First-principles data

r2SCAN gives ZnO (P63mc) with Ti on 2.08% of the Zn sites (8.8×10²⁰ cm⁻³) (periodic array of neutral dopants, at the undoped r2SCAN lattice) (remark: not checked against measurements) an average relative lattice constant change expected on relaxing the supercell of 0.277 %, a relative change in lattice parameter c on relaxing the cell of 0.400 %, a stress-free strain perpendicular to c of 0.215 %, a ratio of linear lattice strain to dopant concentration, ε/N of 3.14 Å3 and a calculated band gap change due to dopant-induced lattice strain alone of -0.015 eV. LC-ωPBE-D3(BJ)/SMD//B3LYP-D4 predicts that the aqueous cleavage of the Si-O bond of SiF-O at a corner of the cube Si8O12, whose other corners bear H (a cluster model of SiO2) by H3PO4 (associative pathway, 3 additional explicit waters, etchant concentration 1 mol/L) (remark: this method missed its lab check) has a free energy of activation ΔG_act (25 °C, max. rise from reactants or any prior minimum) of 69.2 kJ/mol and a log10 of the pseudo-first-order Eyring rate constant per bond in s⁻¹ at 25 °C and 1 mol/L etchant of 0.7. ωB97M-V/SMD//B3LYP-D4 gives the second transition state of Ti-O bond breaking during aqueous etching of TiO2 with HF (modeled by the Ti(OH)3-OTi(OH)3 cluster) (3 further explicit waters, etchant at 1 mol/L, a path on which the metal first binds the new group; at this point: 3 H transfers) a Ti(central)–O(leaving) Wiberg index of 0.71, an IAO-derived charge of the titanium center of 1.44 e and a leaving O atom charge (IAO) of -0.84 e. r2SCAN gives a Zn atom (bonded to 4 O; 2.62 Å from the defect) at an O vacancy (charge +2; the missing O was bonded to 1 In, 1 Ga and 2 Zn; nearest metals Zn at 2.4 Å, In at 2.4 Å, Zn at 2.6 Å, Ga at 2.8 Å and Ga at 3.6 Å) in non-crystalline In–Ga–Zn oxide with [In]:[Ga]:[Zn] = 1:1:2 (remark: such values missed their lab check; a learned potential made the glass; includes a lasting rearrangement of the glass) a zinc-67 quadrupolar coupling C_Q of -28.4 MHz and an EFG asymmetry parameter η of 0.09. PBEsol ΔSCF on r2SCAN geometries gives a vacancy of Ga in CuAu-I ordered InGaAs2 (P-4m2) (In and Ga in alternate (001) planes (the real alloy is mostly random), charge -3, atom: Ga with 4 As at 2.42 to 2.52 Å, 4.1 Å from the defect) (remark: such values missed their lab check, which had only other elements; one k-point can split like atoms by about 0.3 eV) an EB(Ga 2p) − EB(Ga 2p, perfect crystal) of -0.75 eV. PBEsol on rescaled r2SCAN geometries gives interstitial bromine (Br_i) diffusion in tetragonal copper dialuminide (I4/mcm) (remark: not checked against measurements; the small cell strains the interstitial, raising its energy; the small cell strains the saddle, raising its energy; the whole cell distorts at a saddle, so it may depend much on the cell's size; one hop wasn't confirmed by a DFT saddle, so a barrier may be higher) a migration barrier for 3D diffusion without ZPE correction of 1.71 eV and a migration energy Em for three-dimensional diffusion including r2SCAN ZPE of 1.70 eV. RPBE//rev-vdW-DF2 predicts that the reaction IrCp(CO)2* → Ir(cyclo[CCHCHCHCH])(CO)2* + H* on Si-terminated IrSi(011) (axes b < a < c) (remark: this method puts whole depositions too far uphill) has a reaction energy with each species adsorbed separately of -0.51 eV. HSE06 predicts that a niobium-on-titanium substitution in anatase (titanium dioxide) (chemical potentials referenced to the elemental phases) (remark: a hybrid suits this metal reservoir poorly; not checked against measurements) has an E_form (EF at midgap) of -0.31 eV, a stable charge state q at midgap EF of 1 e and a formation energy at the VBM for charge state +1 of -2.15 eV. rev-vdW-DF2 predicts that an ordered monolayer of the carboxylic acid C19H38O2 (R-COOH → RCOO* + ½ H2, R = octadecyl) on bare Mo(110) surface (packing density 4.09 molecules/nm², 2 per supercell) (remark: this kind of calculation missed its lab check; such tilts were far too large; a carboxylate has bent over, and binds through its carbon too) has an average cant angle of the tails, measured from the surface normal of 46.5 °. DD-PBE0 + transition-state theory with r2SCAN prefactors gives the H2 interstitial in amorphous InGaZnO4 (average over sites adjacent to voids) (remark: a learned potential made the glass; not checked against measurements) a log10 hop frequency per second over the lowest barrier taking H2 to one H bonded to a metal plus a hydroxyl, charge 0, 100 °C of 6.0, a log10 hop frequency per second over the lowest barrier taking H2 to one H bonded to a metal plus a hydroxyl, charge 0, 250 °C of 7.7 and a log10 hop frequency per second over the lowest barrier taking H2 to one H bonded to a metal plus a hydroxyl, charge 0, 400 °C of 8.7. ωB97M-V//ωB97X-D3(BJ) gives the gas-phase electron-impact dissociative ionization Fe(OAc)2 + e⁻ → OAc⁺ (rearranged) + Fe(OAc) + 2e⁻ (remark: not checked against measurements; a ground state's spin is unsure) a thermochemical threshold at 0 K of 12.68 eV. rev-vdW-DF2 with HSE06 band edges gives H on As's site in In3AlAs4 (P-43m) (an ordered alloy, with the pure elements as reservoirs) (remark: not checked against measurements) an E_form (EF at midgap) of 2.00 eV and a stable charge state q at midgap EF of 0.00 e. LAK predicts that cubic GeNi2Zn3 (Fd-3m) (DFT-r2SCAN optimised crystal structure) has a ballistic-limit conductance per cross-sectional area, current crossing the (001) plane of 0.551 ×10¹⁵ S/m², a ballistic-limit conductance per cross-sectional area, current crossing the (110) plane of 0.558 ×10¹⁵ S/m² and a ballistic-limit conductance per cross-sectional area, current crossing the (111) plane of 0.554 ×10¹⁵ S/m². LAK on r2SCAN geometries gives a Ga atom (bonded to 4 O; 3.16 Å from the defect) at an O vacancy holding two H (charge +2; as one H on metal and a hydroxyl; the missing O was bonded to 3 Ga; nearest metals Ga at 1.6 Å, Ga at 2.0 Å, Ga at 2.3 Å, Zn at 3.1 Å and Ga at 3.2 Å) in a-GaZnO (Ga:Zn = 2:1) (remark: such values missed their lab check; a learned potential made the glass) a quadrupole interaction constant C_Q of the ⁷¹Ga nucleus of 18.2 MHz. HSE06-D3(BJ) on r2SCAN+rVV10 geometries gives a 180°-twisted heterobilayer of SnS2 atop HfS2 with the stacking sequence AbC BaC (stacking listed bottom to top, anions in uppercase, layers strained to a common in-plane lattice constant) (remark: not checked against measurements; sensitive to the layer spacing, which this method didn't relax) a total energy relative to the AbC AcB stacking of 13.53 meV per unit cell. r2SCAN+rVV10 + harmonic transition-state theory on rescaled r2SCAN geometries and vibrations predicts that interstitial oxygen (O_i) diffusion in tetragonal niobium trialuminide (I4/mmm) (slowest axis ∥ [001]) (remark: not checked against measurements) has a log₁₀ D (D in m²/s) at 100 °C of -24.8, a log₁₀ D (D in m²/s) at 400 °C of -16.4, a log₁₀ D (D in m²/s) at 800 °C of -12.5, a diffusion Ea (local Arrhenius slope, 400 °C) of 1.39 eV and a log₁₀[D₀/(m² s⁻¹)] at 400 °C of -6.0.